{"compound": "TiN (100), bare", "system": "bis(cyclopentadienyl)dihydridomolybdenum adsorbed on a full inhibitor layer of aniline (bound by aniline → C6H6N* + ½ H2; 4.5 per nm²), less one molecule per cell,, 1.78 nm² cell", "method": "r²SCAN+rVV10", "shortest distance from the molecule's C to the surface's Ti [Å]": 2.69, "height of the precursor's Mo above the undisturbed layer's top heavy atom [Å]": -1.0, "net Bader charge of the adsorbed molecule [e]": 0.01}